Simulation summary

Compound & System & Method & Remark & Result \\
\hline
CH$_3$CH$_2$OH* → CH$_3$CHOH* + H* on Ir(111) with 2.5 nm⁻² of preadsorbed N,N'-dimethylacetamidinate & 1.61 nm² cell, Me-amd: N,N'-dimethylacetamidinate & RPBE//rev-vdW-DF2 & any barrier to entering the layer is left out & apparent activation barrier, referenced to the gas-phase reactant 1.34 eV \\
Cu(hfac)(cod)(ads) → Cu(cyclo[CCH$_2$CH$_2$CHCHCH$_2$CH$_2$CH])(hfac)(ads) + H(ads) on Al-terminated θ-CuAl$_2$(001) bearing 1.6 CH$_3$CH(CH$_2$)CH$_3$ per square nanometre & 1.83 nm² cell, cod: 1,5-cyclooctadiene, hfac: hexafluoroacetylacetonate & r2SCAN+rVV10//rev-vdW-DF2 & the same calculation in rev-vdW-DF2 missed its lab check on clean surfaces' barriers; the layer has a lower arrangement that the search missed; the barrier may be too high, as the path starts above the reactants' lowest state; the barrier may be too low, as DFT didn't follow the whole path & apparent activation barrier, referenced to the gas-phase reactant -2.63 eV \\
the reaction HCOOH* → HCO* + OH* on Ru(10-15) precovered with 8.9 O per nm² & 1.35 nm² cell & RPBE//rev-vdW-DF2 & the barrier may be too high, as the path starts above the reactants' lowest state; the layer rearranges into a higher form than its reference, and a lower one may exist; the search may have missed a lower arrangement of the layer; any barrier to entering the layer is left out & apparent activation barrier, referenced to the gas-phase reactant 1.34 eV \\
the reaction MoCl5* → MoCl4* + Cl* on Mo(321) precovered with 16.2 B per nm² & 1.11 nm² cell & RPBE//rev-vdW-DF2 & the search may have missed a lower arrangement of the layer & apparent activation barrier, referenced to the gas-phase reactant -1.96 eV \\
HCOOH* → HCOO* + H* on EtCp-precovered Rh(211) (1.7 EtCp/nm²) & simulation cell of 1.78 nm² in the surface plane & r2SCAN+rVV10//rev-vdW-DF2 & the same calculation in rev-vdW-DF2 missed its lab check on clean surfaces' barriers; any barrier to entering the layer is left out; the slab's lower magnetic state isn't used & apparent activation barrier, referenced to the gas-phase reactant -0.94 eV \\
the reaction MoO2Cl2* → MoO2Cl* + Cl* on Si-terminated Mo3Si(110) precovered with 17.7 Mo per nm² & 1.35 nm² cell & r2SCAN+rVV10//rev-vdW-DF2 & the same calculation in rev-vdW-DF2 missed its lab check on clean surfaces' barriers & apparent activation barrier, referenced to the gas-phase reactant -8.05 eV \\
the reaction TiF4* → TiF3* + F* on Al-terminated γ-TiAl(110) precovered with 8.8 CH3 per nm² & 1.37 nm² cell & RPBE//rev-vdW-DF2 & the layer has a lower arrangement that the search missed; the barrier may be too high, as the path starts above the reactants' lowest state; the surface itself rearranges; the layer rearranges into a higher form than its reference, and a lower one may exist; the search may have missed a lower arrangement of the layer; may include a further rebuilding of the surface; the layer is metastable; any barrier to entering the layer is left out & apparent activation barrier, referenced to the gas-phase reactant 1.82 eV \\
the reaction SiH2I2* → SiHI2* + H* on Si-terminated TaSi2(10-12) precovered with 6.5 I per nm² & 1.53 nm² cell & RPBE//rev-vdW-DF2 & the barrier may be far too high, as the path may not begin at the reactant's lowest pose; the surface itself rearranges; the search may have missed a lower arrangement of the layer; a lower path, on which other bonds change too, may exist; any barrier to entering the layer is left out & apparent activation barrier, referenced to the gas-phase reactant 3.54 eV \\
the reaction WOCl4* → WOCl3* + Cl* on Si-terminated tetragonal WSi2(112) precovered with 6.4 Cl per nm² & 1.24 nm² cell & optB88-vdW//rev-vdW-DF2 & the same calculation in rev-vdW-DF2 missed its lab check on clean surfaces' barriers; the layer has a lower arrangement that the search missed; the surface itself rearranges; may include a further rebuilding of the surface; any barrier to entering the layer is left out; only an estimate, as no saddle converged & apparent activation barrier, referenced to the gas-phase reactant 0.01 eV \\
SiCl$_4$* → SiCl$_3$* + Cl* on the Ni-terminated (100) surface of δ-Ni$_2$Si (b < a < c setting) with 5.7 CO/nm² preadsorbed & simulation cell of 1.05 nm² in the surface plane & rev-vdW-DF2 & this method missed its lab check on clean surfaces' barriers; the layer rearranges into a higher form than its reference, and a lower one may exist; any barrier to entering the layer is left out & apparent activation barrier, referenced to the gas-phase reactant 0.14 eV \\
elementary step Si$_3$H$_8$* → SiH$_3$SiH$_2$SiH$_2$* + H* on the Si termination of tetragonal MoSi$_2$(112) at 14.5 nm⁻² F precoverage & simulation cell of 1.24 nm² in the surface plane & r2SCAN+rVV10//rev-vdW-DF2 & the same calculation in rev-vdW-DF2 missed its lab check on clean surfaces' barriers; the layer has a lower arrangement that the search missed; the barrier may be far too high, as the path may not begin at the reactant's lowest pose; the surface itself rearranges; counts from the reactant's rearranged layer; the top may be too high, as its layer is in a higher form than the reactant's; may include a further rebuilding of the surface & apparent activation barrier, referenced to the gas-phase reactant 1.02 eV; ΔE$_a$,app (covered − clean), with gas-phase reference states 1.22 eV \\
reaction SiH3N(CH3)2* → N(CH3)2* + SiH3* on Si-terminated PtSi(011) (axes b < a < c) precovered with 3.8 N(CH3)2 per nm² & simulation cell of 1.58 nm² in the surface plane & r2SCAN+rVV10//rev-vdW-DF2 & the same calculation in rev-vdW-DF2 missed its lab check on clean surfaces' barriers; any barrier to entering the layer is left out & apparent activation barrier, referenced to the gas-phase reactant -0.26 eV \\
reaction Ru(tmm)(CO)3* → Ru(CH2C(CH)CH2)(CO)3* + H* on Al-terminated RuAl(100) precovered with 14.9 Al per nm² & 1.61 nm² cell, tmm: trimethylenemethane & optB88-vdW//rev-vdW-DF2 & the same calculation in rev-vdW-DF2 missed its lab check on clean surfaces' barriers; the surface itself rearranges; the layer is metastable; a lower path, on which other bonds change too, may exist & apparent activation barrier, referenced to the gas-phase reactant -0.30 eV \\
the reaction Ni(iPr-amd)2* → Ni(iPr-amd)* + iPr-amd* on Al/Ni-terminated NiAl(110) precovered with 12.2 Al per nm² & 1.64 nm² cell, iPr-amd: N,N'-diisopropylacetamidinate & RPBE//rev-vdW-DF2 & the saddle has no imaginary mode on a rigid slab; the surface itself rearranges & apparent activation barrier, referenced to the gas-phase reactant -0.39 eV \\
the reaction AlH(CH3)2* → AlH(CH3)* + CH3* on Al-terminated Al3Ta(110) precovered with 8.6 CH3O per nm² & 1.4 nm² cell & rev-vdW-DF2 & this method missed its lab check on clean surfaces' barriers; the layer has a lower arrangement that the search missed; the surface itself rearranges; the layer rearranges into a higher form than its reference, and a lower one may exist; only an estimate, as no saddle converged & apparent activation barrier, referenced to the gas-phase reactant 0.56 eV \\
reaction Ni(CH2CHCH2)(Cp)* → Ni(cyclo[CCHCHCHCH])(CH2CHCH2)* + H* on Ni/Si-terminated NiSi(111) precovered with 2.6 N(CH3)2 per nm² & simulation cell of 1.16 nm² in the surface plane & r2SCAN+rVV10//rev-vdW-DF2 & the same calculation in rev-vdW-DF2 missed its lab check on clean surfaces' barriers; the barrier may be too high, as the path starts above the reactants' lowest state; the layer rearranges into a higher form than its reference, and a lower one may exist; any barrier to entering the layer is left out & apparent activation barrier, referenced to the gas-phase reactant -0.40 eV \\
the reaction NbCl5* → NbCl4* + Cl* on Si-terminated NbSi2(10-12) precovered with 5.2 I per nm² & 1.53 nm² cell & r2SCAN+rVV10//rev-vdW-DF2 & the same calculation in rev-vdW-DF2 missed its lab check on clean surfaces' barriers; any barrier to entering the layer is left out; only an estimate, as no saddle converged & apparent activation barrier, referenced to the gas-phase reactant -0.62 eV \\
step Si$_3$H$_8$* → SiH$_3$SiH$_2$SiH$_2$* + H* on O-precovered CsCl-type RuSi(110) (Ru/Si termination, 12.3 O nm⁻²) & simulation cell of 0.97 nm² in the surface plane & RPBE//rev-vdW-DF2 & the layer has a lower arrangement that the search missed; the surface itself rearranges; counts from the reactant's rearranged layer; the search may have missed a lower arrangement of the layer; may include a further rebuilding of the surface; any barrier to entering the layer is left out & apparent activation barrier, referenced to the gas-phase reactant 1.45 eV \\
the reaction TiI4* → TiI3* + I* on Al-terminated Al3Ti(110) precovered with 3.6 CH3CH(CH2)CH3 per nm² & 1.4 nm² cell & r2SCAN+rVV10//rev-vdW-DF2 & the same calculation in rev-vdW-DF2 missed its lab check on clean surfaces' barriers; any barrier to entering the layer is left out & apparent activation barrier, referenced to the gas-phase reactant -0.12 eV \\